Relaxed structures from a DFT study of these cases:
- an N dangling bond (backed by two Ga and one Al) with added F near the interface of Si3N4 on the polar faces of Al0.25Ga0.75N
- an N dangling bond (backed by two Ga and one Al) near the interface of Si3N4 on the polar faces of Al0.25Ga0.75N

They can include metastable forms and reference structures, such as a clean host or a free molecule. Learned potentials proposed many of the starting structures, and made any amorphous part.

A periodic cell (Al20Ga55H20N146Si50, charge +1), relaxed in r2SCAN:
291
Lattice="11.4786 0 0 -0.4415 11.4701 0 -0.3003 -0.2072 23.7841" pbc="T T T"
H 7.258 10.319 0.018
N 10.193 1.204 0.471
N 0.035 6.63 0.532
N 9.171 4.411 0.678
N 6.986 1.983 0.779
N 3.829 2.716 0.835
N 0.743 3.525 0.838
N 6.085 5.03 0.766
N 10.556 9.692 0.823
N 4.303 11.082 0.776
N 8.3 7.376 0.918
N 5.238 8.044 0.908
N 1.632 0.428 0.989
N 3.087 5.8 0.991
N 2.107 8.912 0.964
N 7.462 10.425 1.002
Ga 8.734 2.503 1.246
Ga 1.788 7.108 1.334
Ga 10.138 7.87 1.329
Al 9.242 10.968 1.314
Ga 6.53 0.276 1.424
Ga 3.378 0.89 1.447
Al 0.381 1.695 1.362
Ga 5.688 3.192 1.401
Ga 10.948 4.884 1.4
Ga 7.834 5.579 1.446
Al 0.849 10.16 1.423
Ga 2.564 4.076 1.468
Al 4.774 6.281 1.456
Ga 6.976 8.636 1.542
Ga 3.858 9.321 1.479
N 8.787 2.519 3.249
N 9.216 10.943 3.231
N 0.352 1.762 3.271
N 10.96 4.848 3.309
N 10.101 7.847 3.288
N 0.834 10.102 3.346
N 6.525 0.214 3.37
N 3.486 0.957 3.387
N 5.659 3.323 3.356
N 2.574 4.055 3.406
N 7.822 5.549 3.366
N 4.82 6.329 3.37
N 1.739 7.101 3.379
N 6.947 8.614 3.449
N 3.912 9.331 3.433
Ga 1.677 0.453 3.932
Ga 10.089 1.241 3.942
Ga 6.995 2.015 3.934
Al 3.042 5.827 3.929
Ga 10.535 9.657 3.936
Ga 3.903 2.753 3.991
Ga 0.797 3.524 3.969
Ga 9.198 4.289 3.95
Al 6.086 5.058 3.974
Ga -0.038 6.612 3.985
Ga 8.331 7.347 3.974
Al 5.215 8.086 4.013
Al 2.137 8.871 3.958
Ga 7.449 10.437 3.967
Ga 4.346 11.142 4.035
N 1.691 0.467 5.9
N 10.094 1.23 5.894
N 6.986 1.96 5.904
N 3.893 2.753 5.932
N 0.773 3.546 5.921
N 9.251 4.301 5.9
N 6.104 5.043 5.859
N 2.998 5.842 5.852
N -0.032 6.561 5.938
N 8.334 7.36 5.911
N 5.191 8.127 5.895
N 2.161 8.854 5.881
N 10.528 9.653 5.887
N 7.418 10.457 5.92
N 4.367 11.134 5.988
Al 6.545 0.214 6.531
Ga 8.76 2.501 6.512
Ga 5.668 3.26 6.534
Ga 2.567 4.052 6.525
Al 10.98 4.804 6.52
Ga 7.872 5.559 6.495
Ga 4.774 6.321 6.518
Al 1.72 7.101 6.483
Ga 10.11 7.875 6.529
Ga 6.976 8.644 6.501
Al 3.888 9.366 6.513
Ga 0.83 10.143 6.539
Ga 9.206 10.918 6.542
Ga 3.452 0.964 6.565
Ga 0.381 1.74 6.561
N 6.536 0.215 8.437
N 10.991 4.791 8.418
N 7.825 5.553 8.432
N 1.726 7.096 8.378
N 6.945 8.625 8.447
N 3.92 9.328 8.409
N 3.421 1.002 8.53
N 0.416 1.701 8.533
N 8.757 2.502 8.456
N 5.629 3.283 8.495
N 2.61 4.006 8.488
N 4.826 6.314 8.479
N 10.105 7.909 8.473
N 0.846 10.192 8.519
N 9.211 10.916 8.495
Ga 9.198 4.312 9.025
Al 6.106 5.032 9.047
Ga -0.039 6.603 9.022
Ga 8.314 7.359 9.01
Al 5.221 8.091 9.023
Ga 10.086 1.236 9.109
Ga 6.981 1.996 9.088
Al 3.897 2.756 9.101
Ga 0.839 3.517 9.129
Ga 3.019 5.815 9.085
Ga 2.152 8.858 9.104
Ga 7.428 10.407 9.078
Ga 4.308 11.133 9.058
Al 1.717 0.453 9.166
Ga 10.559 9.692 9.18
N 6.129 5.001 10.945
N -0.017 6.641 10.948
N 8.343 7.38 10.922
N 5.21 8.085 10.915
N 3.902 2.763 11.008
N 9.193 4.312 10.952
N 2.966 5.839 11.042
N 7.432 10.408 11.042
N 4.262 11.047 11.004
N 1.689 0.455 11.099
N 10.07 1.296 11.056
N 7.039 1.978 11.064
N 0.819 3.496 11.136
N 2.178 8.803 11.078
N 10.559 9.753 11.206
Ga 10.964 4.867 11.52
Ga 4.786 6.273 11.548
Ga 6.467 0.162 11.579
Al 8.786 2.577 11.577
Ga 5.674 3.228 11.619
Ga 7.863 5.62 11.575
Ga 10.097 7.901 11.593
Ga 6.983 8.596 11.556
Al 3.926 9.266 11.598
Ga 3.479 0.963 11.706
Al 0.351 1.708 11.655
Al 1.668 7.07 11.668
Ga 9.133 11.023 11.746
Ga 2.605 4.054 11.766
Ga 0.94 10.115 11.854
H 0.23 1.524 13.237
H 3.75 1.129 13.291
N 6.099 -0.003 13.414
N 8.936 2.946 13.386
N 6.976 8.285 13.449
N 10.785 5.202 13.45
N 8.067 5.773 13.498
N 5.005 6.108 13.456
N 9.989 7.814 13.492
N 1.397 7.139 13.55
N 4.055 8.689 13.556
N 5.58 3.139 13.734
N 2.967 4.272 13.671
N 9.025 -0.005 13.8
N 1.567 9.82 13.813
H 6.558 3.382 13.939
H -0.026 4.532 13.865
Si 9.141 4.565 13.933
H 4.258 9.626 13.946
Si 8.391 7.418 14.005
Si 5.487 7.625 14.043
Si -0.219 6.837 14.113
Si 4.583 4.651 14.221
H 0.442 2.662 14.29
Si 2.382 8.341 14.312
H 9.325 10.969 14.348
Si 5.611 1.334 14.428
Si 6.962 11.175 14.477
Si 8.839 1.716 14.559
N 0.545 3.398 15.004
N 7.259 1.377 15.137
Si 2.155 3.919 15.136
Si 0.89 10.6 15.104
N 1.525 0.804 15.369
N 10.666 10.65 15.531
N 9.195 4.325 15.604
N 3.347 2.76 15.72
N 8.464 7.858 15.714
N 4.657 0.478 15.761
N 10.092 1.839 15.767
N 5.688 7.653 15.755
N 6.585 10.175 15.785
N -0.384 6.794 15.868
Si 10.606 3.461 16.029
N 4.72 4.838 15.951
N 2.808 8.045 16.006
Si -0.105 0.81 16.132
Si 3.022 1.177 16.129
H 9.035 5.122 16.206
N 1.952 5.267 16.253
Si 7.035 8.589 16.295
Si 9.804 7.587 16.749
Si 4.372 7.931 16.749
N 1.281 10.023 16.746
Si 4.549 3.352 16.844
Si 5.272 10.873 16.772
H 6.431 2.07 16.923
Si 0.491 5.756 17.006
Si 3.448 5.401 17.059
Si -0.369 10.202 17.151
N 4.238 9.585 17.373
N 11.073 4.211 17.47
Si 2.503 9.168 17.452
N 5.697 2.362 17.576
H 6.815 6.046 17.692
N 2.593 1.356 17.779
N 10.298 8.918 17.794
N -0.142 0.32 17.86
N 9.404 6.439 17.949
N 6.854 0.125 18.026
N 4.058 6.707 17.955
N 7.083 8.77 18.008
N 3.494 4.004 18.051
H 1.989 0.638 18.154
N 0.607 6.746 18.441
H 8.746 2.14 18.507
Si 7.932 5.991 18.648
Si 7.372 10.364 18.734
Si 2.673 2.728 18.797
Si 10.062 3.885 18.91
Si 5.916 1.278 19.013
N 9.645 2.207 18.979
N 8.36 4.431 19.201
Si 10.574 6.513 19.233
N 2.105 8.848 19.183
Si 10.363 0.687 19.279
N 8.979 10.676 19.357
Si 10.109 9.305 19.493
Si 6.505 8.133 19.572
Si 4.281 6.283 19.68
N 4.987 -0.058 19.803
N 1.304 3.028 19.829
Si 1.608 7.268 19.787
N 10.94 4.977 19.933
N 3.821 2.296 19.971
N 5.426 4.905 20.012
N 2.569 5.86 20.127
N 7.508 6.87 20.101
N 4.899 7.925 20.123
N 6.404 2.481 20.227
N 9.894 7.776 20.173
N 6.644 9.759 20.174
Si 7.115 4.046 20.298
N 2.138 0.322 20.352
N -0.028 9.886 20.449
Si 1.721 10.066 20.432
Si 1.137 4.654 20.476
Si 4.895 3.371 20.611
Si 3.774 0.731 20.652
Si 4.786 9.746 20.657
Si 1.124 1.592 20.91
N 10.985 0.933 20.998
H -0.391 10.69 20.978
Si 8.693 7.375 21.338
N 0.678 7.354 21.381
H 0.186 8.248 21.385
N 3.147 9.898 21.502
Si 7.257 10.1 21.778
N 8.363 0.288 22.012
N 7.345 4.327 22.034
N 0.781 4.829 22.187
N 9.547 6.027 22.21
N 8.204 8.751 22.177
N 4.066 0.939 22.33
N 4.501 3.649 22.265
N 5.528 10.151 22.26
H 7.561 0.829 22.359
Si 9.802 1.258 22.378
N 1.66 2.286 22.403
N 10.106 3.039 22.373
H 5.462 6.141 22.389
Si -0.163 6.243 22.508
Si 8.954 4.405 22.692
Si 5.761 4.754 22.799
Si 4.039 10.819 22.814
Si 3.423 2.408 22.9
Si 0.364 3.35 22.899
H 10.226 9.462 23.583
H 7.939 7.328 23.692
H 4.96 7.897 23.671

A periodic cell (Al20Ga55H20N146Si50, charge -1), relaxed in HSE06:
291
Lattice="11.4786 0 0 -0.4415 11.4701 0 -0.3003 -0.2072 23.7841" pbc="T T T"
H 7.314 10.314 0.026
N 10.196 1.206 0.477
N 0.038 6.629 0.526
N 9.176 4.413 0.679
N 6.993 1.983 0.808
N 3.832 2.715 0.837
N 0.75 3.525 0.839
N 6.092 5.028 0.769
N 10.567 9.691 0.841
N 4.315 11.08 0.776
N 8.314 7.38 0.929
N 5.25 8.043 0.928
N 2.116 8.914 0.932
N 1.632 0.423 0.984
N 3.099 5.806 0.98
N 7.477 10.425 1.014
Ga 8.744 2.503 1.247
Ga 1.82 7.127 1.325
Ga 10.159 7.869 1.334
Al 9.261 10.968 1.328
Ga 6.532 0.27 1.422
Ga 3.364 0.882 1.44
Al 0.408 1.681 1.367
Ga 5.685 3.192 1.401
Ga 10.963 4.89 1.393
Ga 7.837 5.582 1.443
Al 0.889 10.156 1.413
Ga 2.578 4.103 1.463
Al 4.759 6.279 1.459
Ga 6.981 8.635 1.549
Ga 3.836 9.31 1.473
N 9.222 10.945 3.246
N 0.351 1.77 3.283
N 8.791 2.521 3.258
N 10.961 4.851 3.309
N 10.106 7.846 3.3
N 6.53 0.212 3.375
N 3.498 0.957 3.392
N 5.663 3.325 3.362
N 2.576 4.05 3.413
N 7.827 5.55 3.37
N 4.831 6.331 3.384
N 1.732 7.093 3.399
N 3.924 9.331 3.443
N 0.841 10.105 3.365
N 6.956 8.616 3.461
Ga 1.683 0.452 3.911
Ga 10.097 1.246 3.944
Ga 6.998 2.015 3.924
Ga 9.205 4.292 3.948
Al 3.037 5.833 3.913
Al 2.14 8.857 3.939
Ga 10.549 9.656 3.934
Ga 3.903 2.753 3.988
Ga 0.802 3.529 3.965
Al 6.089 5.06 3.974
Ga -0.023 6.613 3.99
Ga 8.338 7.347 3.975
Al 5.217 8.087 4.015
Ga 7.452 10.438 3.969
Ga 4.347 11.137 4.032
N 1.695 0.471 5.899
N 10.096 1.23 5.902
N 6.989 1.96 5.905
N 3.897 2.752 5.936
N 0.774 3.548 5.926
N 9.253 4.301 5.904
N 6.111 5.042 5.864
N 3.005 5.839 5.854
N 8.336 7.36 5.918
N 5.198 8.126 5.902
N 2.165 8.856 5.884
N 10.529 9.652 5.894
N 7.422 10.457 5.927
N -0.036 6.559 5.951
N 4.371 11.135 5.994
Al 6.547 0.214 6.529
Ga 8.762 2.501 6.51
Ga 5.67 3.259 6.529
Ga 2.571 4.054 6.517
Al 10.983 4.805 6.523
Ga 7.875 5.559 6.495
Ga 4.775 6.32 6.51
Al 1.725 7.1 6.468
Ga 10.114 7.874 6.532
Ga 6.977 8.645 6.501
Al 3.891 9.365 6.505
Ga 0.837 10.145 6.526
Ga 9.21 10.918 6.543
Ga 3.454 0.965 6.559
Ga 0.387 1.74 6.554
N 6.538 0.217 8.439
N 10.991 4.79 8.423
N 7.827 5.553 8.436
N 1.727 7.096 8.373
N 3.923 9.329 8.408
N 3.424 1.002 8.528
N 0.416 1.702 8.531
N 8.757 2.503 8.457
N 5.632 3.284 8.493
N 2.611 4.007 8.485
N 4.828 6.314 8.477
N 10.105 7.91 8.479
N 6.947 8.626 8.452
N 0.846 10.191 8.515
N 9.211 10.916 8.499
Ga 9.199 4.311 9.026
Al 6.106 5.033 9.048
Ga -0.036 6.604 9.017
Ga 8.314 7.359 9.013
Al 5.222 8.09 9.021
Ga 10.088 1.236 9.105
Ga 6.98 1.999 9.088
Al 3.897 2.758 9.099
Ga 0.844 3.516 9.126
Ga 3.021 5.817 9.081
Ga 2.154 8.857 9.096
Ga 7.427 10.408 9.082
Ga 4.31 11.132 9.055
Al 1.718 0.452 9.159
Ga 10.562 9.693 9.181
N 6.127 4.999 10.945
N -0.019 6.641 10.946
N 8.341 7.379 10.924
N 5.21 8.084 10.913
N 3.902 2.765 11.002
N 9.194 4.312 10.953
N 2.963 5.842 11.034
N 7.429 10.409 11.05
N 4.265 11.045 11.002
N 1.686 0.45 11.086
N 10.067 1.294 11.052
N 7.037 1.979 11.063
N 0.819 3.496 11.127
N 2.176 8.805 11.072
N 10.557 9.753 11.208
Ga 10.968 4.865 11.521
Ga 6.463 0.166 11.59
Al 0.354 1.707 11.641
Al 8.786 2.577 11.574
Ga 5.668 3.228 11.625
Ga 7.86 5.618 11.579
Ga 4.78 6.271 11.553
Ga 10.097 7.898 11.598
Ga 6.981 8.593 11.561
Al 3.924 9.262 11.593
Ga 3.475 0.964 11.698
Al 1.667 7.072 11.67
Ga 9.131 11.025 11.748
Ga 2.603 4.058 11.777
Ga 0.941 10.116 11.859
H 0.239 1.507 13.22
H 3.707 1.119 13.282
N 6.095 0.025 13.424
N 8.942 2.943 13.381
N 10.794 5.198 13.45
N 6.973 8.272 13.449
N 8.075 5.765 13.495
N 5.006 6.101 13.453
N 1.384 7.157 13.544
N 9.983 7.81 13.492
N 4.051 8.685 13.55
N 5.568 3.138 13.732
N 2.946 4.279 13.656
N 9.018 0.004 13.808
N 1.569 9.832 13.813
H 6.538 3.392 13.946
H -0.02 4.534 13.873
Si 9.152 4.563 13.926
H 4.258 9.618 13.941
Si 8.389 7.407 14.006
Si 5.482 7.611 14.039
Si -0.222 6.839 14.112
Si 4.545 4.651 14.214
H 0.45 2.648 14.302
Si 2.377 8.346 14.312
H 9.315 10.982 14.36
Si 5.608 1.353 14.455
Si 6.953 11.195 14.488
Si 8.841 1.725 14.565
N 0.553 3.389 15.004
N 7.262 1.391 15.149
Si 2.171 3.906 15.123
Si 0.896 10.604 15.11
N 1.526 0.805 15.379
N 10.673 10.654 15.53
N 9.203 4.315 15.592
N 3.366 2.744 15.703
N 8.457 7.853 15.713
N 4.659 0.477 15.769
N 10.102 1.838 15.762
N 5.682 7.657 15.75
N 6.583 10.181 15.785
N 4.692 4.838 15.945
N -0.395 6.787 15.862
Si 10.616 3.458 16.022
N 2.802 8.047 16.002
Si -0.097 0.809 16.137
Si 3.023 1.184 16.143
H 9.041 5.104 16.201
N 1.938 5.254 16.251
Si 7.028 8.591 16.29
Si 9.8 7.581 16.749
Si 4.366 7.932 16.744
N 1.28 10.022 16.746
Si 4.527 3.348 16.84
Si 5.266 10.87 16.779
H 6.413 2.064 16.924
Si 0.482 5.751 17.004
Si 3.43 5.397 17.057
Si -0.369 10.201 17.151
Si 2.502 9.161 17.447
N 4.235 9.579 17.371
N 11.062 4.213 17.462
N 5.685 2.367 17.575
H 6.813 6.053 17.69
N 2.589 1.363 17.786
N 10.293 8.917 17.784
N -0.148 0.317 17.858
N 9.401 6.431 17.943
N 4.046 6.706 17.948
N 6.841 0.128 18.027
N 7.075 8.774 18.003
N 3.489 4.007 18.057
H 2.046 0.621 18.2
N 0.597 6.747 18.431
H 8.728 2.147 18.555
Si 7.929 5.996 18.65
Si 7.362 10.367 18.73
Si 2.675 2.732 18.804
Si 10.057 3.894 18.903
Si 5.897 1.29 19.009
N 9.65 2.213 18.973
N 8.351 4.432 19.198
Si 10.568 6.518 19.235
N 2.1 8.844 19.177
Si 10.363 0.689 19.28
N 8.972 10.679 19.347
Si 10.1 9.301 19.486
Si 6.496 8.129 19.569
Si 4.268 6.282 19.672
N 4.982 -0.052 19.798
N 1.301 3.033 19.826
Si 1.595 7.263 19.783
N 10.93 4.978 19.926
N 3.819 2.289 19.979
N 5.415 4.906 20.024
N 2.559 5.86 20.115
N 7.489 6.86 20.097
N 4.889 7.93 20.113
N 6.398 2.492 20.221
N 9.877 7.781 20.162
N 6.637 9.758 20.167
Si 7.1 4.064 20.298
N 2.13 0.323 20.35
N -0.031 9.891 20.429
Si 1.715 10.064 20.422
Si 1.121 4.66 20.471
Si 4.892 3.366 20.617
Si 4.78 9.755 20.647
Si 3.767 0.719 20.66
Si 1.125 1.602 20.909
N 10.985 0.937 20.999
H -0.388 10.698 20.954
Si 8.684 7.373 21.322
H 0.161 8.222 21.344
N 0.675 7.343 21.36
N 3.148 9.919 21.482
Si 7.25 10.091 21.773
N 8.371 0.275 22.022
N 7.343 4.328 22.035
N 0.768 4.828 22.18
N 9.541 6.029 22.204
N 8.182 8.738 22.171
N 5.521 10.154 22.247
H 7.567 0.823 22.344
N 4.059 0.936 22.334
N 4.508 3.639 22.271
Si 9.808 1.255 22.389
N 1.664 2.298 22.395
N 10.105 3.034 22.383
H 5.454 6.133 22.392
Si -0.166 6.245 22.499
Si 8.956 4.409 22.692
Si 5.758 4.748 22.802
Si 4.035 10.817 22.816
Si 3.419 2.407 22.904
Si 0.366 3.35 22.902
H 10.252 9.47 23.603
H 7.957 7.336 23.705
H 4.966 7.884 23.693

A periodic cell (Al20Ga55H20N146Si50, charge +1), relaxed in HSE06:
291
Lattice="11.4786 0 0 -0.4415 11.4701 0 -0.3003 -0.2072 23.7841" pbc="T T T"
H 7.288 10.317 0.018
N 10.197 1.205 0.471
N 0.033 6.632 0.524
N 9.171 4.412 0.674
N 6.988 1.984 0.796
N 3.829 2.716 0.83
N 0.745 3.527 0.833
N 6.084 5.03 0.761
N 10.561 9.693 0.833
N 4.305 11.078 0.768
N 8.303 7.378 0.917
N 5.24 8.044 0.915
N 1.637 0.427 1.01
N 3.085 5.801 1.02
N 2.108 8.914 1.008
N 7.467 10.424 1.004
Ga 8.737 2.503 1.244
Ga 1.775 7.098 1.331
Ga 10.136 7.87 1.33
Al 9.246 10.971 1.321
Ga 6.537 0.275 1.422
Ga 3.39 0.892 1.445
Al 0.38 1.699 1.361
Ga 5.689 3.195 1.399
Ga 10.946 4.883 1.391
Ga 7.834 5.58 1.44
Al 0.839 10.168 1.449
Ga 2.563 4.065 1.469
Al 4.782 6.28 1.464
Ga 6.983 8.636 1.546
Ga 3.876 9.327 1.49
N 8.793 2.52 3.25
N 9.22 10.943 3.237
N 0.357 1.764 3.272
N 10.963 4.851 3.303
N 10.103 7.846 3.29
N 6.528 0.213 3.369
N 3.493 0.958 3.386
N 5.662 3.324 3.355
N 2.576 4.054 3.406
N 7.826 5.55 3.362
N 4.827 6.329 3.375
N 1.743 7.104 3.379
N 3.918 9.334 3.438
N 0.836 10.101 3.358
N 6.952 8.615 3.453
Ga 1.684 0.459 3.931
Ga 10.093 1.243 3.943
Ga 7 2.016 3.929
Ga 9.201 4.29 3.949
Al 3.05 5.825 3.926
Ga 10.533 9.654 3.943
Ga 3.91 2.755 3.994
Ga 0.797 3.528 3.969
Al 6.093 5.056 3.977
Ga -0.042 6.61 3.986
Ga 8.331 7.345 3.977
Al 5.221 8.086 4.019
Al 2.146 8.874 3.964
Ga 7.45 10.439 3.971
Ga 4.353 11.147 4.041
N 3.001 5.842 5.849
N 1.695 0.467 5.898
N 10.098 1.229 5.894
N 6.989 1.961 5.901
N 3.896 2.752 5.932
N 0.776 3.546 5.92
N 9.253 4.302 5.899
N 6.108 5.043 5.86
N -0.028 6.562 5.936
N 8.337 7.36 5.913
N 5.196 8.126 5.898
N 2.165 8.853 5.883
N 10.53 9.652 5.891
N 7.421 10.457 5.922
N 4.37 11.135 5.99
Al 6.549 0.215 6.534
Ga 8.763 2.501 6.512
Ga 5.671 3.259 6.534
Ga 2.57 4.051 6.525
Al 10.983 4.803 6.521
Ga 7.875 5.559 6.497
Ga 4.777 6.32 6.517
Al 1.725 7.1 6.484
Ga 10.112 7.875 6.534
Ga 6.979 8.645 6.505
Al 3.894 9.365 6.516
Ga 0.833 10.144 6.539
Ga 9.208 10.919 6.546
Ga 3.455 0.965 6.568
Ga 0.383 1.739 6.56
N 6.539 0.215 8.438
N 10.993 4.79 8.418
N 7.828 5.552 8.433
N 1.728 7.094 8.377
N 6.947 8.624 8.45
N 3.923 9.327 8.41
N 3.424 1 8.529
N 0.417 1.701 8.53
N 8.759 2.501 8.454
N 5.632 3.282 8.493
N 2.612 4.006 8.485
N 4.826 6.313 8.477
N 10.106 7.907 8.475
N 0.847 10.189 8.516
N 9.212 10.915 8.497
Ga 9.199 4.309 9.026
Al 6.108 5.031 9.049
Ga -0.037 6.602 9.023
Ga 8.314 7.357 9.014
Al 5.223 8.089 9.025
Ga 10.088 1.235 9.109
Ga 6.983 1.997 9.089
Al 3.899 2.756 9.101
Ga 0.842 3.515 9.128
Ga 3.021 5.814 9.087
Ga 2.155 8.857 9.103
Ga 7.428 10.406 9.083
Ga 4.312 11.131 9.06
Al 1.717 0.451 9.164
Ga 10.561 9.692 9.184
N 6.129 4.998 10.947
N -0.018 6.638 10.948
N 8.342 7.377 10.924
N 5.211 8.08 10.916
N 3.903 2.762 11.007
N 9.196 4.31 10.951
N 2.966 5.837 11.043
N 7.432 10.406 11.047
N 4.266 11.042 11.003
N 1.687 0.449 11.091
N 10.07 1.293 11.053
N 7.039 1.976 11.062
N 0.821 3.496 11.129
N 2.177 8.802 11.075
N 10.557 9.75 11.206
Ga 10.966 4.863 11.522
Ga 6.467 0.162 11.586
Al 0.354 1.706 11.645
Al 8.787 2.575 11.575
Ga 5.673 3.225 11.618
Ga 7.864 5.617 11.576
Ga 4.785 6.269 11.551
Ga 10.096 7.897 11.597
Ga 6.983 8.592 11.56
Al 3.925 9.26 11.595
Ga 3.477 0.958 11.702
Al 1.667 7.069 11.67
Ga 9.133 11.023 11.747
Ga 2.606 4.051 11.765
Ga 0.94 10.113 11.855
H 0.242 1.519 13.227
H 3.718 1.121 13.286
N 6.102 0.015 13.421
N 8.937 2.943 13.383
N 10.788 5.196 13.451
N 8.068 5.764 13.496
N 5.004 6.096 13.458
N 9.983 7.805 13.492
N 6.971 8.271 13.45
N 1.39 7.141 13.55
N 4.05 8.679 13.553
N 5.576 3.132 13.742
N 2.964 4.27 13.673
N 9.025 0 13.805
N 1.564 9.819 13.813
H 6.551 3.381 13.943
H -0.028 4.53 13.872
Si 9.146 4.561 13.928
H 4.257 9.613 13.941
Si 8.387 7.407 14.007
Si 5.482 7.615 14.042
Si -0.225 6.833 14.113
Si 4.577 4.643 14.229
H 0.452 2.658 14.305
Si 2.379 8.341 14.313
Si 5.624 1.344 14.445
H 9.323 10.978 14.355
Si 6.962 11.185 14.484
Si 8.845 1.72 14.563
N 0.549 3.399 15.01
N 7.267 1.382 15.149
Si 2.155 3.927 15.145
Si 0.895 10.6 15.107
N 1.53 0.804 15.373
N 10.673 10.655 15.529
N 9.199 4.318 15.597
N 3.346 2.767 15.719
N 8.458 7.852 15.713
N 4.661 0.491 15.762
N 10.103 1.84 15.763
N 5.683 7.653 15.753
N 6.583 10.178 15.785
N -0.393 6.789 15.865
Si 10.609 3.462 16.027
N 4.708 4.838 15.956
N 2.805 8.046 16.006
Si -0.097 0.81 16.132
Si 3.026 1.183 16.13
H 9.033 5.11 16.202
N 1.943 5.268 16.26
Si 7.03 8.589 16.29
Si 9.8 7.583 16.748
Si 4.37 7.937 16.746
N 1.28 10.023 16.744
Si 5.27 10.876 16.773
H 6.416 2.061 16.924
Si 4.541 3.354 16.851
Si 0.479 5.756 17.007
Si 3.439 5.405 17.062
Si -0.369 10.201 17.148
Si 2.503 9.166 17.445
N 4.235 9.587 17.366
N 11.065 4.217 17.468
N 5.687 2.361 17.577
H 6.812 6.052 17.696
N 2.59 1.366 17.777
N 10.295 8.917 17.787
N -0.141 0.318 17.858
N 9.403 6.435 17.947
N 6.842 0.127 18.027
N 4.053 6.711 17.953
N 7.076 8.773 18.004
H 1.984 0.648 18.147
N 3.492 4.009 18.058
N 0.599 6.749 18.437
H 8.74 2.148 18.534
Si 7.931 5.996 18.65
Si 7.364 10.367 18.727
Si 2.675 2.73 18.801
Si 10.06 3.894 18.908
Si 5.903 1.284 19.012
N 9.652 2.213 18.975
N 8.357 4.435 19.204
Si 10.57 6.519 19.233
N 2.105 8.847 19.177
Si 10.363 0.689 19.273
N 8.974 10.679 19.347
Si 10.103 9.305 19.483
Si 6.5 8.132 19.567
Si 4.275 6.288 19.675
N 4.985 -0.057 19.804
N 1.306 3.034 19.832
Si 1.602 7.269 19.779
N 10.938 4.982 19.933
N 3.82 2.29 19.974
N 5.419 4.909 20.026
N 2.562 5.864 20.121
N 7.498 6.867 20.099
N 4.895 7.931 20.118
N 6.398 2.491 20.223
N 9.887 7.782 20.17
N 6.64 9.76 20.168
N 2.133 0.324 20.346
Si 7.104 4.06 20.294
N -0.028 9.89 20.433
Si 1.717 10.067 20.417
Si 1.133 4.663 20.469
Si 4.893 3.369 20.611
Si 4.785 9.751 20.646
Si 3.769 0.723 20.653
Si 1.124 1.598 20.904
N 10.985 0.936 20.997
H -0.388 10.696 20.958
Si 8.685 7.377 21.325
N 0.675 7.352 21.373
H 0.165 8.235 21.355
N 3.146 9.912 21.491
Si 7.256 10.094 21.77
N 8.37 0.278 22.019
N 7.341 4.329 22.033
N 0.778 4.829 22.184
N 9.541 6.027 22.206
N 8.191 8.742 22.178
H 7.564 0.828 22.334
N 4.059 0.937 22.331
N 4.499 3.646 22.266
N 5.527 10.151 22.251
Si 9.805 1.255 22.374
N 1.656 2.284 22.403
N 10.104 3.036 22.379
H 5.449 6.139 22.39
Si -0.173 6.24 22.488
Si 8.951 4.407 22.687
Si 5.758 4.752 22.79
Si 4.042 10.82 22.802
Si 3.42 2.408 22.893
Si 0.359 3.349 22.892
H 10.238 9.47 23.595
H 7.946 7.339 23.693
H 4.968 7.892 23.68
